Simulation summary

Calculations on Al2SrH2 [P-3m1] with G0W0@r2SCAN yield a G0W0 quasiparticle lifetime of electrons 2 eV above the Fermi level of 10.8 fs, a hot-electron inelastic mean free path at 2 eV calculated with G0W0 of 7.1 nm, a hot-electron inelastic mean free path at 5 eV calculated with G0W0 of 1.62 nm, a G0W0 hole lifetime at 2 eV of 7.2 fs and an inelastic scattering length of holes at 2 eV in the G0W0 approximation of 4.4 nm. Calculations on Cr5B3 [I4/mcm] with G0W0@r2SCAN yield a G0W0 quasiparticle lifetime of electrons 2 eV above the Fermi level of 3.23 fs, a hot-electron inelastic mean free path at 2 eV calculated with G0W0 of 0.5 nm, a hot-electron inelastic mean free path at 5 eV calculated with G0W0 of 0.3 nm, a G0W0 hole lifetime at 2 eV of 7.8 fs and an inelastic scattering length of holes at 2 eV in the G0W0 approximation of 1.3 nm. With G0W0@r2SCAN, we obtain for C49 ZrSi2 a G0W0 quasiparticle lifetime of electrons 2 eV above the Fermi level of 14.2 fs, a hot-electron inelastic mean free path at 2 eV calculated with G0W0 of 7.5 nm, a hot-electron inelastic mean free path at 5 eV calculated with G0W0 of 1.4 nm, a G0W0 hole lifetime at 2 eV of 17.8 fs and an inelastic scattering length of holes at 2 eV in the G0W0 approximation of 8.0 nm. Calculations on Ru2CaAs2 [I4/mmm] with G0W0@r2SCAN yield a G0W0 quasiparticle lifetime of electrons 2 eV above the Fermi level of 6.3 fs, a hot-electron inelastic mean free path at 2 eV calculated with G0W0 of 4.0 nm, a hot-electron inelastic mean free path at 5 eV calculated with G0W0 of 0.92 nm, a G0W0 hole lifetime at 2 eV of 4.9 fs and an inelastic scattering length of holes at 2 eV in the G0W0 approximation of 1.5 nm. With G0W0@r2SCAN, we obtain for V2NbC [Cmmm] a G0W0 quasiparticle lifetime of electrons 2 eV above the Fermi level of 5.0 fs, a hot-electron inelastic mean free path at 2 eV calculated with G0W0 of 1.6 nm, a hot-electron inelastic mean free path at 5 eV calculated with G0W0 of 0.5 nm, a G0W0 hole lifetime at 2 eV of 4.9 fs and an inelastic scattering length of holes at 2 eV in the G0W0 approximation of 1.3 nm. With G0W0@r2SCAN, we obtain for Mg4In2N [I41/amd] a G0W0 quasiparticle lifetime of electrons 2 eV above the Fermi level of 11.6 fs, a hot-electron inelastic mean free path at 2 eV calculated with G0W0 of 6.5 nm, a hot-electron inelastic mean free path at 5 eV calculated with G0W0 of 1.6 nm, a G0W0 hole lifetime at 2 eV of 7.3 fs and an inelastic scattering length of holes at 2 eV in the G0W0 approximation of 3.9 nm. Calculations on GaCoMn [I4mm] (start: r²SCAN) with G0W0@r2SCAN yield a G0W0 quasiparticle lifetime of electrons 2 eV above the Fermi level of 9.5 fs, a hot-electron inelastic mean free path at 2 eV calculated with G0W0 of 2.7 nm, a G0W0 hole lifetime at 2 eV of 10.7 fs, an inelastic scattering length of holes at 2 eV in the G0W0 approximation of 1.8 nm, a hot-electron inelastic mean free path at 5 eV calculated with G0W0 of 1.4 nm and a λ_maj/λ_min for electrons at 2 eV (G0W0) of 7.5. Calculations on VZrSi [P4/nmm] with G0W0@r2SCAN yield a G0W0 quasiparticle lifetime of electrons 2 eV above the Fermi level of 6.9 fs, a hot-electron inelastic mean free path at 2 eV calculated with G0W0 of 1.7 nm, a hot-electron inelastic mean free path at 5 eV calculated with G0W0 of 0.5 nm, a G0W0 hole lifetime at 2 eV of 6.0 fs and an inelastic scattering length of holes at 2 eV in the G0W0 approximation of 1.42 nm. With G0W0@r2SCAN, we obtain for RuBaB [P4/nmm] a G0W0 quasiparticle lifetime of electrons 2 eV above the Fermi level of 3.0 fs, a hot-electron inelastic mean free path at 2 eV calculated with G0W0 of 1.05 nm, a hot-electron inelastic mean free path at 5 eV calculated with G0W0 of 0.4 nm, a G0W0 hole lifetime at 2 eV of 2.9 fs and an inelastic scattering length of holes at 2 eV in the G0W0 approximation of 0.9 nm. Calculations on TaNb2Au [Cmmm] with G0W0@r2SCAN yield a G0W0 quasiparticle lifetime of electrons 2 eV above the Fermi level of 7.8 fs, a hot-electron inelastic mean free path at 2 eV calculated with G0W0 of 4.8 nm, a hot-electron inelastic mean free path at 5 eV calculated with G0W0 of 0.8 nm, a G0W0 hole lifetime at 2 eV of 4.0 fs and an inelastic scattering length of holes at 2 eV in the G0W0 approximation of 1.5 nm. Calculations on Au2Mg [I4/mmm] with G0W0@r2SCAN yield a G0W0 quasiparticle lifetime of electrons 2 eV above the Fermi level of 10.6 fs, a hot-electron inelastic mean free path at 2 eV calculated with G0W0 of 14.3 nm, a hot-electron inelastic mean free path at 5 eV calculated with G0W0 of 4.2 nm, a G0W0 hole lifetime at 2 eV of 12.1 fs and an inelastic scattering length of holes at 2 eV in the G0W0 approximation of 9.6 nm. Calculations on IrCaB [Pnma] (start: r²SCAN) with G0W0@r2SCAN yield a G0W0 quasiparticle lifetime of electrons 2 eV above the Fermi level of 5.7 fs, a hot-electron inelastic mean free path at 2 eV calculated with G0W0 of 1.52 nm, a G0W0 hole lifetime at 2 eV of 3.9 fs, an inelastic scattering length of holes at 2 eV in the G0W0 approximation of 0.6 nm and a hot-electron inelastic mean free path at 5 eV calculated with G0W0 of 0.5 nm. Calculations on Ba4In2N [I41/amd] (start: r²SCAN) with G0W0@r2SCAN yield a G0W0 quasiparticle lifetime of electrons 2 eV above the Fermi level of 5.3 fs, a hot-electron inelastic mean free path at 2 eV calculated with G0W0 of 1.3 nm, a G0W0 hole lifetime at 2 eV of 3.2 fs, an inelastic scattering length of holes at 2 eV in the G0W0 approximation of 1.0 nm and a hot-electron inelastic mean free path at 5 eV calculated with G0W0 of 0.3 nm. Calculations on Nb2Se [C2/m] with G0W0@r2SCAN yield a G0W0 quasiparticle lifetime of electrons 2 eV above the Fermi level of 7.1 fs, a hot-electron inelastic mean free path at 2 eV calculated with G0W0 of 1.7 nm, a hot-electron inelastic mean free path at 5 eV calculated with G0W0 of 0.6 nm, a G0W0 hole lifetime at 2 eV of 5.9 fs and an inelastic scattering length of holes at 2 eV in the G0W0 approximation of 0.9 nm. With G0W0@r2SCAN, we obtain for Ni4SnSb12 [Im-3] a G0W0 quasiparticle lifetime of electrons 2 eV above the Fermi level of 8.2 fs, a hot-electron inelastic mean free path at 2 eV calculated with G0W0 of 4.6 nm, a hot-electron inelastic mean free path at 5 eV calculated with G0W0 of 1.2 nm, a G0W0 hole lifetime at 2 eV of 8.7 fs and an inelastic scattering length of holes at 2 eV in the G0W0 approximation of 1.4 nm. Calculations on Na6Tl3In [P21/m] with G0W0@r2SCAN yield a G0W0 quasiparticle lifetime of electrons 2 eV above the Fermi level of 4.7 fs, a hot-electron inelastic mean free path at 2 eV calculated with G0W0 of 2.5 nm, a hot-electron inelastic mean free path at 5 eV calculated with G0W0 of 0.76 nm, a G0W0 hole lifetime at 2 eV of 2.2 fs and an inelastic scattering length of holes at 2 eV in the G0W0 approximation of 0.7 nm.